Calculated properties

* Al4CuPt (#123), P = 2 GPa: PBE density of states within about 0.2 eV of the Fermi level 0.351 states/eV per atom
* MoReS2Te2 (#156): SCAN density of states within about 0.2 eV of the Fermi level 0.397 states/eV per atom
* Al3Cu4Ru3 (#6), P = 10 GPa: LDA volume 12 Å³/atom
* Bi2FeO6Ru (#146): PBEsol net moment 0.4 μB/atom